First-principles data

| crystal | case | functional | remark | quadrupole coupling C_Q of ¹⁷O [MHz] |
|---|---|---|---|---|
| low-density amorphous structure of InGaZnO₄ at 5.53 grams per cubic centimetre | O atom (bonded to 1 In, 1 Ga and 1 Zn; 2.96 Å from the defect) at an O vacancy holding one H (charge -1; as H on metal; the missing O was bonded to 1 Ga and 2 Zn; nearest metals Zn at 1.8 Å, Zn at 2.5 Å, Ga at 2.7 Å, Zn at 3.4 Å and Ga at 3.8 Å) | HSE06 on r²SCAN geometries | such values missed their lab check; a learned potential made the glass; metals trap two of the electrons, and in HSE06 such forms are almost never as stable as charge +1 | 3.87 |
| amorphous In-Ga-Zn-O (In:Ga:Zn = 4:2:3) | O atom (bonded to 1 In and 3 Ga at 1.90 to 2.36 Å), defect-free, quenched sample 3 | r²SCAN with semicore states | such values missed their lab check; a learned potential made the glass | -2.39 |